Relaxed structures from a DFT study of Li on Al's site in Al7BN8 (Cm)

They can include metastable forms and reference structures, such as a clean host or a free molecule. Learned potentials proposed many of the starting structures, and made any amorphous part.

A periodic cell (Al41B6LiN48, charge +2), relaxed in HSE06 with forces of up to 0.31 eV/Å left:
96
Lattice="9.7657 0 0.0055 4.8829 -9.1373 0.0027 -0.0177 0 -10.5579" pbc="T T T"
Al 10.008 -6.172 -10.461
N 8.007 -3.104 -10.537
Al 9.896 -3.07 -10.537
Al 5.015 -0.024 -10.544
Li 7.133 -7.819 -9.805
N 10.607 -7.682 -9.678
Al 12.472 -7.63 -9.68
Al 7.36 -1.553 -9.667
Al 2.482 -1.461 -9.677
N 5.27 -7.664 -9.644
Al 2.511 -4.591 -9.646
N 5.505 -4.572 -9.642
N 10.393 -4.59 -9.599
N 5.479 -1.584 -9.624
N 10.366 -1.523 -9.637
N 8.285 -6.129 -9.487
Al 7.329 -4.388 -9.445
N 8.331 -6.743 -8.377
Al 4.951 -7.616 -7.858
Al 10.124 -7.556 -7.948
Al 4.931 -4.572 -7.858
Al 9.8 -1.551 -7.881
Al 4.942 -1.5 -7.854
N 3.044 -4.709 -7.798
Al 9.844 -4.507 -7.824
N 7.894 -1.587 -7.8
N 12.795 -7.466 -7.744
N 7.906 -4.209 -7.681
N 2.99 -1.401 -7.744
N 10.367 -9.093 -7.011
Al 12.237 -9.117 -6.966
N 5.556 -6.098 -7.012
B 12.25 -6.083 -6.978
N 10.616 -6.039 -7.001
Al 7.342 -5.827 -6.97
Al 2.486 -3.108 -6.964
N 5.677 -3.022 -7.004
B 7.331 -2.954 -6.958
N 10.423 -3.018 -6.966
N 0.853 -0.056 -6.988
B 2.291 -0.458 -6.775
N 12.729 -6.095 -5.397
N 7.839 -3.004 -5.373
N 2.937 -0.084 -5.441
Al 4.854 -6.102 -5.289
N 8.002 -6.113 -5.312
Al 9.886 -6.103 -5.268
Al 4.984 -3.048 -5.254
Al 9.738 -3.04 -5.258
Al 4.862 -0.019 -5.29
N 3.109 -3.073 -5.247
Al 0.068 -0.025 -5.233
N 7.973 -0.009 -5.245
Al 7.328 -7.623 -4.473
N 10.334 -7.651 -4.365
Al 12.228 -7.653 -4.366
N 5.468 -7.605 -4.384
Al 2.462 -4.556 -4.368
N 5.486 -4.607 -4.376
Al 7.36 -4.581 -4.425
N 10.34 -4.56 -4.353
N 5.457 -1.502 -4.358
Al 2.463 -1.628 -4.311
N 10.36 -1.557 -4.34
Al 7.337 -1.487 -4.336
Al 4.921 -7.679 -2.602
Al 9.825 -7.626 -2.582
N 7.869 -7.455 -2.601
N 7.875 -4.782 -2.562
Al 4.914 -4.55 -2.604
Al 9.827 -4.612 -2.575
Al 4.936 -1.549 -2.572
Al 9.818 -1.538 -2.567
N 12.782 -7.754 -2.53
N 3.008 -4.458 -2.532
N 3.019 -1.686 -2.513
N 7.901 -1.437 -2.515
B 7.197 -6.124 -2.244
N 5.754 -6.117 -1.8
N 5.702 -0.02 -1.756
N 10.375 -6.118 -1.685
Al 12.246 -6.108 -1.721
B 2.442 -3.063 -1.718
N 5.526 -3.073 -1.72
Al 7.353 -3.081 -1.698
N 10.57 -3.078 -1.736
N 0.664 -0.021 -1.74
Al 2.497 -0.024 -1.686
B 7.325 -0.046 -1.717
N 7.886 -0.073 -0.191
N 2.971 -3.057 -0.125
Al 5.01 -6.108 0.004
N 12.906 -6.058 -0.017
Al 4.865 -3.056 -0.006
N 3.199 -0.038 -0.019
Al 9.768 -0.044 -0.024

A periodic cell (Al41B6LiN48, charge -1, net moment 1 μB), relaxed in HSE06 with forces of up to 0.14 eV/Å left:
96
Lattice="9.7657 0 0.0055 4.8829 -9.1373 0.0027 -0.0177 0 -10.5579" pbc="T T T"
Al 4.889 -9.117 -10.551
Al 9.869 -9.136 -10.528
Al 4.995 -6.109 -10.534
N 12.87 -6.076 -10.548
N 8.014 -3.049 -10.536
Al 9.898 -3.044 -10.529
Al 2.503 -1.449 -9.654
N 5.37 -7.627 -9.636
N 10.393 -7.594 -9.622
Al 12.299 -7.585 -9.635
Al 2.483 -4.599 -9.65
N 10.363 -4.604 -9.638
N 5.477 -4.542 -9.64
Al 7.341 -4.508 -9.619
N 5.508 -1.556 -9.633
Al 7.379 -1.548 -9.646
N 10.374 -1.499 -9.635
Li 7.308 -7.811 -9.497
Al 4.971 -7.602 -7.87
Al 4.949 -4.591 -7.856
Al 9.838 -4.574 -7.855
Al 4.954 -1.518 -7.861
Al 9.856 -1.529 -7.855
Al 9.8 -7.655 -7.847
N 12.793 -7.48 -7.765
N 3.032 -4.706 -7.803
N 7.922 -4.472 -7.804
N 7.927 -1.662 -7.794
N 3.047 -1.414 -7.797
N 7.948 -7.794 -7.619
B 7.364 -9.089 -6.97
N 5.541 -6.089 -6.985
Al 7.386 -6.14 -6.98
N 10.587 -6.105 -7.013
B 12.212 -6.119 -7
N 5.713 -3.052 -7.015
N 10.424 -3.055 -6.997
Al 2.501 -3.049 -6.995
B 7.333 -3.029 -6.994
N 0.821 -0.001 -7.003
N 5.553 -0.022 -6.983
Al 7.385 -0.003 -6.975
N 12.741 -6.101 -5.394
N 7.859 -3.042 -5.417
Al 4.875 -6.097 -5.279
Al 9.888 -6.099 -5.261
N 3.132 -3.054 -5.264
Al 5.008 -3.045 -5.26
Al 9.761 -3.05 -5.284
Al 0.136 -0.004 -5.258
N 2.975 -0.028 -5.341
Al 4.87 -0.01 -5.274
N 8.012 -6.079 -5.238
N 8.021 -0.005 -5.248
Al 12.261 -7.653 -4.36
N 5.496 -7.59 -4.357
Al 7.38 -7.585 -4.365
N 10.379 -7.645 -4.358
N 5.492 -4.592 -4.361
Al 7.369 -4.591 -4.388
Al 2.498 -4.544 -4.376
N 10.382 -4.546 -4.364
Al 2.489 -1.575 -4.351
N 10.371 -1.561 -4.354
Al 7.379 -1.492 -4.362
N 5.498 -1.506 -4.348
Al 4.963 -7.63 -2.578
Al 9.842 -7.61 -2.58
Al 4.952 -4.553 -2.582
Al 9.853 -4.578 -2.586
Al 4.949 -1.531 -2.567
Al 9.848 -1.51 -2.572
N 12.81 -7.748 -2.517
N 7.921 -7.465 -2.528
N 7.927 -4.674 -2.547
N 3.04 -4.443 -2.532
N 3.031 -1.672 -2.521
N 7.929 -1.401 -2.52
N 5.709 -6.084 -1.752
B 7.338 -6.072 -1.796
Al 7.394 -9.123 -1.672
N 10.607 -9.135 -1.736
N 10.439 -6.094 -1.73
Al 12.277 -6.092 -1.713
B 2.464 -3.032 -1.716
N 5.546 -3.046 -1.711
Al 7.384 -3.038 -1.702
N 10.593 -3.049 -1.732
N 0.668 -0.001 -1.725
B 7.343 -0.003 -1.712
N 7.922 -5.895 -0.318
N 2.974 -3.054 -0.129
N 7.869 -0.013 -0.141
Al 9.818 -6.12 0
Al 4.872 -3.036 0.003
N 3.189 -0.044 -0.021

A periodic cell (Al41B6LiN48, charge +3, net moment 1 μB), relaxed in HSE06 with forces of up to 0.35 eV/Å left:
96
Lattice="9.7657 0 0.0055 4.8829 -9.1373 0.0027 -0.0177 0 -10.5579" pbc="T T T"
Al 5.009 -6.117 -10.553
Al 9.998 -6.155 -10.468
N 8.003 -3.11 -10.539
Al 9.883 -3.076 -10.54
Li 7.165 -7.891 -9.739
N 5.317 -7.678 -9.65
N 10.573 -7.673 -9.678
Al 12.449 -7.621 -9.674
Al 7.378 -1.569 -9.653
Al 2.515 -4.603 -9.632
N 5.501 -4.575 -9.642
N 10.395 -4.587 -9.597
N 5.488 -1.592 -9.623
Al 2.435 -1.54 -9.609
N 10.348 -1.523 -9.631
N 8.266 -6.14 -9.498
Al 7.324 -4.393 -9.444
N 8.318 -6.751 -8.383
Al 4.952 -7.613 -7.863
Al 10.121 -7.55 -7.935
Al 4.932 -4.572 -7.856
Al 9.784 -1.55 -7.864
N 12.791 -7.466 -7.756
N 3.044 -4.705 -7.793
Al 9.839 -4.502 -7.821
N 7.888 -1.587 -7.794
Al 4.951 -1.502 -7.849
N 7.906 -4.21 -7.683
N 2.987 -1.393 -7.747
N 10.366 -9.091 -7.014
Al 12.237 -9.114 -6.965
N 5.555 -6.099 -7.014
B 12.247 -6.077 -6.976
N 10.614 -6.033 -7.002
Al 7.341 -5.824 -6.97
N 5.675 -3.023 -7.006
B 7.33 -2.958 -6.954
N 10.425 -3.014 -6.963
N 0.849 -0.053 -6.988
Al 2.485 -3.114 -6.947
B 2.283 -0.45 -6.77
N 12.727 -6.091 -5.402
N 7.839 -3.001 -5.373
N 2.936 -0.08 -5.443
Al 4.853 -6.098 -5.291
N 8.001 -6.105 -5.312
Al 9.885 -6.095 -5.269
Al 4.987 -3.047 -5.255
Al 9.738 -3.037 -5.255
Al 4.861 -0.014 -5.292
N 3.112 -3.068 -5.235
Al 0.066 -0.019 -5.23
N 7.974 -0.004 -5.246
Al 7.325 -7.612 -4.488
N 5.469 -7.601 -4.382
N 10.332 -7.645 -4.37
Al 12.225 -7.647 -4.371
Al 2.462 -4.554 -4.362
N 5.484 -4.605 -4.375
Al 7.358 -4.575 -4.426
N 10.342 -4.556 -4.351
N 5.456 -1.498 -4.362
Al 2.463 -1.619 -4.317
N 10.362 -1.551 -4.335
Al 7.337 -1.483 -4.342
Al 4.907 -7.666 -2.609
Al 9.834 -7.615 -2.592
N 7.87 -7.451 -2.592
N 7.875 -4.78 -2.561
Al 9.827 -4.607 -2.577
Al 4.914 -4.544 -2.606
Al 4.948 -1.548 -2.582
Al 9.809 -1.538 -2.568
N 12.776 -7.75 -2.53
N 3.005 -4.441 -2.519
N 3.025 -1.667 -2.492
N 7.898 -1.43 -2.515
B 7.191 -6.111 -2.242
Al 7.338 -9.131 -1.775
N 5.749 -6.112 -1.804
N 5.709 -0.016 -1.779
N 10.376 -6.113 -1.685
Al 12.247 -6.101 -1.717
B 2.434 -3.062 -1.715
N 5.525 -3.067 -1.722
Al 7.351 -3.082 -1.701
N 10.571 -3.071 -1.732
N 0.646 -0.013 -1.736
B 7.338 -0.042 -1.737
N 7.862 -0.068 -0.183
N 2.976 -3.042 -0.119
N 3.255 -0.16 -0.086
N 12.916 -6.062 -0.012
Al 4.878 -3.064 -0.008
Al 5.176 -0.041 -0.004
Al 9.746 -0.043 -0.022

A periodic cell (Al41B6LiN48, charge +4), relaxed in DD-RSH-CAM with forces of up to 0.31 eV/Å left:
96
Lattice="9.7657 0 0.0055 4.8829 -9.1373 0.0027 -0.0177 0 -10.5579" pbc="T T T"
Al 10.095 -6.161 -10.496
Al 9.915 -3.04 -10.542
N 7.854 -8.702 -10.307
N 8.153 -7.561 -9.794
N 5.518 -4.542 -9.65
N 5.013 -7.657 -9.573
N 10.712 -7.584 -9.623
Al 12.624 -7.505 -9.6
N 10.356 -4.589 -9.623
Al 2.506 -4.548 -9.632
Al 7.422 -1.573 -9.62
Al 2.484 -1.481 -9.584
N 5.495 -1.524 -9.643
N 10.376 -1.456 -9.628
Al 7.274 -4.219 -9.42
Li 6.591 -8.531 -8.773
N 8.114 -7.39 -8.471
Al 10.068 -7.55 -7.927
Al 4.955 -1.48 -7.853
Al 4.817 -7.538 -7.754
N 3.045 -4.681 -7.799
Al 4.934 -4.57 -7.847
Al 9.854 -4.527 -7.835
N 7.907 -1.612 -7.796
Al 9.803 -1.55 -7.849
N 12.743 -7.44 -7.663
N 7.936 -4.328 -7.742
N 2.993 -1.394 -7.731
Al 7.406 -6.022 -7.143
N 10.376 -9.094 -7.012
N 5.58 -6.081 -7.015
N 10.603 -6.034 -7.003
N 5.696 -3.02 -7.026
B 7.33 -3.002 -6.951
N 10.425 -3.024 -6.98
N 0.866 -0.029 -7
Al 12.221 -9.125 -6.947
B 12.209 -6.082 -6.939
Al 2.485 -3.106 -6.935
B 2.318 -0.428 -6.742
N 8.008 -6.133 -5.405
N 12.738 -6.061 -5.385
N 7.851 -3.015 -5.422
N 2.946 -0.072 -5.429
Al 4.873 -6.069 -5.287
Al 9.883 -6.083 -5.281
Al 4.99 -3.034 -5.259
Al 9.754 -3.031 -5.264
Al 4.872 -0.003 -5.294
N 3.115 -3.036 -5.223
Al 0.079 -0.008 -5.224
N 7.99 -0.001 -5.248
Al 7.336 -7.597 -4.504
Al 7.367 -4.6 -4.504
N 5.481 -7.586 -4.39
N 10.346 -7.628 -4.389
Al 12.236 -7.628 -4.391
N 5.5 -4.584 -4.381
Al 2.466 -4.525 -4.358
N 10.345 -4.543 -4.358
N 5.465 -1.49 -4.365
Al 7.344 -1.487 -4.374
Al 2.477 -1.586 -4.282
N 10.375 -1.539 -4.338
Al 4.937 -7.629 -2.616
Al 9.832 -7.562 -2.628
N 7.88 -7.398 -2.611
N 7.88 -4.741 -2.597
Al 9.833 -4.576 -2.59
Al 4.934 -4.502 -2.614
Al 4.937 -1.509 -2.586
Al 9.846 -1.492 -2.57
N 12.8 -7.737 -2.543
N 3.022 -4.378 -2.52
N 7.922 -1.387 -2.544
N 3.024 -1.551 -2.431
B 7.207 -6.063 -2.248
B 7.359 -0.003 -1.873
N 10.597 -9.1 -1.842
N 5.764 -6.075 -1.8
N 5.538 -9.101 -1.692
Al 7.361 -8.986 -1.676
N 10.401 -6.083 -1.708
Al 12.271 -6.054 -1.74
B 2.437 -3.003 -1.712
N 5.535 -3.02 -1.723
Al 7.358 -3.044 -1.736
N 10.581 -3.032 -1.731
N 7.769 -0.058 -0.171
N 2.978 -2.954 -0.095
Al 10.643 -9.098 -0.029
Al 5.034 -6.088 0.001
N 12.924 -5.965 -0.041
N 8.045 -3.068 -0.005
Al 4.874 -3.005 -0.024
Al 9.676 -0.013 -0.029

A periodic cell (Al41B6LiN48, charge +1, net moment 1 μB), relaxed in DD-RSH-CAM with forces of up to 0.14 eV/Å left:
96
Lattice="9.7657 0 0.0055 4.8829 -9.1373 0.0027 -0.0177 0 -10.5579" pbc="T T T"
Al 5.025 -6.117 -10.541
N 8.008 -3.111 -10.537
Al 9.9 -3.077 -10.528
Al 5.01 -0.007 -10.534
Al 9.914 -6.149 -10.42
Li 7.197 -7.83 -9.672
N 10.597 -7.66 -9.672
Al 12.451 -7.618 -9.671
Al 7.36 -1.562 -9.665
Al 2.482 -1.469 -9.685
N 5.285 -7.674 -9.641
N 8.206 -6.141 -9.577
Al 2.525 -4.597 -9.648
N 5.51 -4.562 -9.643
N 10.434 -4.574 -9.596
N 5.481 -1.575 -9.624
N 10.366 -1.524 -9.639
Al 7.357 -4.449 -9.461
N 8.288 -6.793 -8.365
Al 10.022 -7.514 -7.96
Al 4.966 -7.607 -7.863
Al 4.95 -4.568 -7.86
Al 9.797 -1.561 -7.881
Al 4.942 -1.486 -7.855
N 3.065 -4.702 -7.797
Al 9.833 -4.537 -7.84
N 7.893 -1.575 -7.799
N 12.818 -7.464 -7.742
N 7.897 -4.206 -7.687
N 2.986 -1.411 -7.741
N 10.357 -9.069 -7.021
Al 12.227 -9.096 -6.977
N 5.567 -6.09 -7.009
B 12.249 -6.087 -6.975
N 10.652 -6.043 -6.995
Al 7.375 -5.866 -7.025
Al 2.48 -3.121 -6.967
N 5.675 -3.007 -7.002
B 7.33 -2.959 -6.969
N 10.417 -3.035 -6.973
N 0.85 -0.07 -6.982
B 2.289 -0.462 -6.776
N 12.745 -6.096 -5.379
N 7.843 -3.002 -5.37
N 2.938 -0.089 -5.44
Al 4.864 -6.098 -5.297
N 8.006 -6.113 -5.329
Al 9.894 -6.101 -5.277
Al 4.98 -3.044 -5.258
Al 9.74 -3.047 -5.265
Al 4.866 -0.012 -5.297
N 3.104 -3.074 -5.245
Al 0.062 -0.027 -5.236
N 7.966 -0.006 -5.247
Al 7.328 -7.619 -4.487
N 5.469 -7.609 -4.388
N 10.335 -7.646 -4.359
Al 12.229 -7.649 -4.362
Al 2.466 -4.56 -4.363
N 5.486 -4.6 -4.377
Al 7.358 -4.586 -4.449
N 5.456 -1.498 -4.359
N 10.344 -4.563 -4.348
Al 2.459 -1.628 -4.312
N 10.355 -1.559 -4.341
Al 7.337 -1.487 -4.341
Al 4.919 -7.676 -2.604
Al 9.827 -7.613 -2.572
N 7.868 -7.454 -2.615
N 7.873 -4.781 -2.579
Al 9.829 -4.616 -2.569
Al 4.915 -4.548 -2.604
Al 4.935 -1.542 -2.569
Al 9.818 -1.539 -2.564
N 12.781 -7.747 -2.527
N 3.009 -4.462 -2.529
N 3.019 -1.676 -2.521
N 7.901 -1.44 -2.519
B 7.195 -6.123 -2.252
N 5.752 -6.114 -1.816
N 5.7 -0.016 -1.751
N 10.368 -6.111 -1.659
Al 12.239 -6.106 -1.694
B 2.447 -3.063 -1.711
N 5.529 -3.068 -1.724
Al 7.356 -3.085 -1.697
N 10.57 -3.076 -1.733
N 0.658 -0.019 -1.741
Al 2.491 -0.012 -1.678
B 7.323 -0.042 -1.707
N 7.885 -0.071 -0.184
N 2.986 -3.058 -0.131
N 12.936 -6.063 -0.012
Al 4.877 -3.054 -0.003
N 3.197 -0.056 -0.026
Al 9.769 -0.036 -0.017

A periodic cell (Al41B6LiN48), relaxed in DD-RSH-CAM with forces of up to 0.18 eV/Å left:
96
Lattice="9.7657 0 0.0055 4.8829 -9.1373 0.0027 -0.0177 0 -10.5579" pbc="T T T"
Al 4.86 -3.049 -10.553
Al 9.89 -9.127 -10.52
Al 5.072 -6.122 -10.527
N 8.009 -3.101 -10.54
Al 9.9 -3.084 -10.518
Al 9.828 -6.138 -10.395
Li 7.239 -7.785 -9.654
N 10.603 -7.642 -9.672
Al 12.457 -7.605 -9.663
N 8.104 -6.157 -9.74
Al 7.359 -1.566 -9.663
Al 2.482 -1.466 -9.684
N 5.271 -7.688 -9.636
Al 2.534 -4.607 -9.645
N 10.451 -4.574 -9.591
N 5.512 -4.546 -9.642
N 5.482 -1.566 -9.622
N 10.367 -1.527 -9.637
Al 7.384 -4.494 -9.488
N 8.254 -6.856 -8.349
Al 9.956 -7.487 -7.972
Al 4.992 -7.606 -7.862
Al 4.967 -4.564 -7.861
Al 9.794 -1.57 -7.88
Al 4.94 -1.475 -7.854
N 3.081 -4.701 -7.793
Al 9.813 -4.57 -7.849
N 7.891 -1.567 -7.798
N 12.837 -7.459 -7.732
N 7.888 -4.203 -7.696
N 2.984 -1.418 -7.739
Al 7.401 -5.899 -7.069
N 10.353 -9.054 -7.025
Al 12.22 -9.08 -6.982
N 5.575 -6.084 -7.001
B 12.254 -6.093 -6.973
N 10.678 -6.048 -6.987
Al 2.476 -3.13 -6.97
N 10.41 -3.052 -6.977
N 5.673 -2.997 -6.998
B 7.327 -2.964 -6.982
N 0.846 -0.082 -6.976
B 2.291 -0.457 -6.784
N 12.755 -6.095 -5.363
N 7.845 -3.001 -5.367
N 2.941 -0.088 -5.44
Al 4.871 -6.095 -5.298
N 8.008 -6.111 -5.335
Al 9.897 -6.101 -5.282
Al 9.739 -3.053 -5.269
Al 4.978 -3.041 -5.258
Al 4.868 -0.006 -5.301
N 3.099 -3.075 -5.243
Al 0.058 -0.028 -5.237
N 7.961 -0.003 -5.245
Al 7.332 -7.614 -4.491
Al 7.36 -4.59 -4.457
N 5.471 -7.611 -4.387
N 10.336 -7.645 -4.353
Al 12.23 -7.644 -4.355
Al 2.468 -4.563 -4.355
N 5.487 -4.595 -4.373
N 5.453 -1.495 -4.356
N 10.346 -4.563 -4.343
Al 2.459 -1.624 -4.314
N 10.353 -1.562 -4.342
Al 7.335 -1.489 -4.342
Al 4.92 -7.671 -2.599
Al 9.83 -7.605 -2.562
N 7.871 -7.455 -2.619
N 7.877 -4.779 -2.579
Al 9.832 -4.621 -2.563
Al 4.917 -4.55 -2.598
Al 4.933 -1.537 -2.563
Al 9.82 -1.539 -2.562
N 12.781 -7.744 -2.523
N 3.01 -4.46 -2.522
N 3.019 -1.672 -2.524
N 7.903 -1.442 -2.523
B 7.203 -6.124 -2.24
N 5.754 -6.113 -1.822
Al 12.235 -6.105 -1.674
B 2.447 -3.063 -1.703
N 5.528 -3.065 -1.722
Al 7.357 -3.085 -1.695
N 10.569 -3.075 -1.729
N 0.657 -0.018 -1.74
Al 2.492 -0.004 -1.674
N 5.702 -0.012 -1.746
B 7.321 -0.037 -1.698
N 10.369 -6.108 -1.645
N 7.882 -0.071 -0.185
N 2.986 -3.06 -0.133
N 12.966 -6.06 -0.012
N 3.2 -0.073 -0.034
Al 9.768 -0.037 -0.011

A periodic cell (Al41B6LiN48, charge -1, net moment 1 μB), relaxed in DD-RSH-CAM with forces of up to 0.13 eV/Å left:
96
Lattice="9.7657 0 0.0055 4.8829 -9.1373 0.0027 -0.0177 0 -10.5579" pbc="T T T"
Al 4.889 -9.117 -10.552
Al 4.857 -3.038 -10.552
Al 4.987 -6.109 -10.534
N 8.014 -3.045 -10.534
Al 9.897 -3.044 -10.531
Al 4.984 -0.002 -10.53
Al 2.48 -4.599 -9.652
Al 2.504 -1.453 -9.657
N 5.363 -7.625 -9.641
N 10.388 -7.599 -9.621
Al 12.296 -7.58 -9.638
N 10.359 -4.602 -9.637
N 5.478 -4.549 -9.638
Al 7.338 -4.495 -9.615
N 5.509 -1.556 -9.632
Al 7.378 -1.545 -9.647
N 10.375 -1.5 -9.637
Li 7.317 -7.817 -9.492
Al 4.966 -7.602 -7.876
Al 4.947 -4.595 -7.855
Al 9.838 -4.572 -7.853
Al 4.956 -1.518 -7.861
Al 9.858 -1.531 -7.856
Al 9.8 -7.654 -7.843
N 12.789 -7.48 -7.768
N 3.029 -4.706 -7.804
N 7.917 -4.466 -7.798
N 7.93 -1.653 -7.797
N 3.049 -1.421 -7.802
N 7.95 -7.788 -7.615
N 5.706 -9.136 -7.003
B 7.362 -9.079 -6.974
N 5.541 -6.093 -6.986
Al 7.384 -6.141 -6.97
N 10.582 -6.102 -7.007
B 12.207 -6.119 -6.997
N 5.713 -3.055 -7.016
N 10.426 -3.056 -6.995
Al 2.503 -3.047 -6.994
B 7.335 -3.047 -6.995
N 5.556 -0.021 -6.984
Al 7.386 -0.001 -6.973
N 12.742 -6.097 -5.392
N 7.863 -3.045 -5.413
Al 4.875 -6.1 -5.28
Al 9.885 -6.098 -5.255
N 3.133 -3.055 -5.263
Al 9.762 -3.05 -5.283
Al 5.01 -3.046 -5.261
Al 0.136 -0.005 -5.262
N 2.979 -0.027 -5.338
Al 4.87 -0.011 -5.276
N 8.009 -6.082 -5.231
N 8.02 -0.006 -5.246
Al 12.262 -7.652 -4.364
N 5.497 -7.593 -4.358
Al 7.381 -7.589 -4.361
N 10.38 -7.646 -4.358
N 5.49 -4.594 -4.36
Al 7.368 -4.592 -4.386
Al 2.497 -4.542 -4.376
N 10.382 -4.546 -4.36
Al 2.49 -1.573 -4.356
N 10.372 -1.559 -4.354
N 5.5 -1.507 -4.35
Al 7.379 -1.493 -4.364
Al 4.964 -7.631 -2.58
Al 9.844 -7.607 -2.579
Al 4.956 -4.553 -2.581
Al 9.853 -4.575 -2.583
Al 4.95 -1.531 -2.571
Al 9.844 -1.51 -2.575
N 12.811 -7.742 -2.521
N 7.922 -7.466 -2.523
N 7.928 -4.667 -2.549
N 3.045 -4.446 -2.532
N 3.033 -1.669 -2.528
N 7.925 -1.403 -2.521
B 7.335 -6.074 -1.797
Al 7.392 -9.128 -1.667
N 10.605 -9.135 -1.736
N 5.714 -6.086 -1.749
N 10.438 -6.092 -1.733
Al 12.274 -6.091 -1.714
B 2.464 -3.032 -1.721
N 5.545 -3.045 -1.71
Al 7.383 -3.037 -1.698
N 10.594 -3.045 -1.733
N 0.667 -0.002 -1.728
B 7.339 -0.006 -1.709
N 7.93 -5.88 -0.323
N 2.979 -3.059 -0.131
N 7.869 -0.011 -0.141
Al 9.829 -6.121 -0.001
N 12.883 -6.073 0.006
N 3.191 -0.053 -0.024

A periodic cell (Al41B6LiN48, charge -2), relaxed in DD-RSH-CAM with forces of up to 0.14 eV/Å left:
96
Lattice="9.7657 0 0.0055 4.8829 -9.1373 0.0027 -0.0177 0 -10.5579" pbc="T T T"
Al 4.85 -3.055 -10.552
Al 4.952 -6.138 -10.494
N 12.835 -6.088 -10.546
Al 9.874 -3.064 -10.543
Al 4.956 -0.013 -10.527
Al 9.739 -0.005 -10.543
Al 7.344 -4.575 -9.709
Al 7.357 -1.559 -9.665
N 5.306 -7.666 -9.622
Li 7.321 -7.725 -9.584
N 10.362 -7.602 -9.633
Al 12.263 -7.596 -9.64
N 5.463 -4.565 -9.648
N 10.33 -4.623 -9.649
Al 12.214 -4.615 -9.649
N 5.49 -1.567 -9.632
Al 2.482 -1.474 -9.643
N 10.358 -1.524 -9.637
Al 9.776 -7.666 -7.856
Al 4.945 -7.62 -7.867
Al 4.943 -4.601 -7.868
Al 9.809 -4.582 -7.87
Al 4.935 -1.529 -7.864
Al 9.835 -1.54 -7.863
N 12.764 -7.487 -7.766
N 3.016 -4.716 -7.809
N 7.896 -4.477 -7.837
N 7.911 -1.643 -7.828
N 3.029 -1.428 -7.79
N 7.927 -7.803 -7.612
B 7.338 -9.085 -6.971
N 5.528 -6.103 -6.989
Al 7.374 -6.144 -6.98
N 10.564 -6.115 -7.018
B 12.194 -6.131 -7.003
Al 2.485 -3.063 -6.993
N 5.689 -3.062 -7.028
N 10.409 -3.065 -7.009
B 7.327 -3.039 -7.029
N 0.805 -0.013 -6.995
N 5.531 -0.032 -6.981
Al 7.363 -0.009 -6.981
N 7.846 -3.02 -5.512
N 12.744 -6.117 -5.401
Al 4.873 -6.107 -5.28
Al 9.877 -6.099 -5.262
N 3.13 -3.058 -5.268
Al 5.004 -3.055 -5.265
Al 9.745 -3.073 -5.29
Al 0.115 -0.016 -5.256
N 2.957 -0.026 -5.31
Al 4.849 -0.018 -5.271
N 7.999 -0.005 -5.251
N 7.995 -6.076 -5.225
Al 12.234 -7.654 -4.361
Al 2.523 -4.559 -4.381
N 5.489 -4.604 -4.361
N 10.436 -4.56 -4.406
Al 7.382 -4.523 -4.43
Al 2.47 -1.588 -4.351
N 10.344 -1.575 -4.353
N 5.494 -1.517 -4.353
Al 7.376 -1.506 -4.367
N 5.475 -7.604 -4.345
Al 7.354 -7.574 -4.333
N 10.344 -7.65 -4.348
N 8.076 -4.202 -2.811
Al 4.913 -7.671 -2.575
Al 9.816 -7.599 -2.559
Al 5.006 -4.585 -2.564
Al 9.845 -4.509 -2.638
Al 4.947 -1.542 -2.57
Al 9.805 -1.539 -2.571
N 12.777 -7.713 -2.522
N 7.874 -7.521 -2.457
N 3.07 -4.465 -2.53
N 3.035 -1.696 -2.533
N 7.89 -1.29 -2.51
N 10.391 -6.06 -1.75
N 10.571 -9.129 -1.735
B 12.202 -9.13 -1.721
N 5.704 -6.175 -1.7
Al 12.234 -6.075 -1.709
N 5.545 -3.052 -1.707
B 2.467 -3.044 -1.706
Al 7.394 -2.953 -1.736
N 10.633 -3.04 -1.727
Al 2.487 -0.079 -1.656
N 0.644 -0.033 -1.724
B 7.214 -6.466 -1.479
N 7.849 -6.05 -0.24
N 2.976 -3.077 -0.116
N 7.841 -0.013 -0.143
Al 9.713 -6.13 -0.024
N 8.012 -3.044 0.004
N 3.167 -0.101 -0.018
